Simulation summary

Au4HfMg3 (P4/mmm) by GGA-PBEsol -> K_0 99 GPa
In5Sb2PS3 (Pmm2) by PET-OMat-S (machine-learned potential) -> K_0 27 GPa